Computed values

Task: estimate the DFT-r2SCAN result for RbTaWO₆ in Ima2.
Answer: decomposition energy (negative if stable) -30 meV per atom

Task: estimate the DFT-r2SCAN result for YRe₂BC in Cmcm.
Answer: decomposition energy (negative if stable) -23 meV per atom and D(EF) 0.37 per eV per atom